Computed values

ScTa3N6 (C2) by DFT-r2SCAN -> heat of formation -1.4 eV atom⁻¹
monoclinic CaBe(CO3)2 (Pc, no. 7) by DFT-r2SCAN -> heat of formation -2.2 eV atom⁻¹
trigonal GaB (P-3, no. 147) by DFT-r2SCAN -> heat of formation 0.3 eV atom⁻¹
monoclinic Ge2N (P2_1/c, no. 14) by DFT-r2SCAN -> heat of formation 0.1 eV atom⁻¹
orthorhombic SbBSeS3 (P2_12_12_1, no. 19) by r2SCAN+rVV10 -> heat of formation -0.2 eV atom⁻¹
orthorhombic BaLaTaO5 (Pnma, no. 62), spin polarization neglected by DFT-r2SCAN -> heat of formation -3.4 eV atom⁻¹
triclinic NiScSe (P-1, no. 2) by r2SCAN+rVV10 -> heat of formation -1.2 eV atom⁻¹
orthorhombic ZnFe4SiO8 (Imm2, no. 44) by r2SCAN+U -> heat of formation -1.9 eV atom⁻¹
tetragonal BaCu3O4 (P4/mmm, no. 123) by DFT-r2SCAN -> heat of formation -1.3 eV atom⁻¹
triclinic Ca2Bi2SiO4(PO4)2 (P1, no. 1) by r2SCAN+rVV10 -> heat of formation -2.5 eV atom⁻¹
Hf2Zr2Mo3Mn5 (P-6m2) by DFT-r2SCAN -> heat of formation -0.1 eV atom⁻¹
Rh2ZrS5 (P-1) by r2SCAN+rVV10 -> heat of formation -1.0 eV atom⁻¹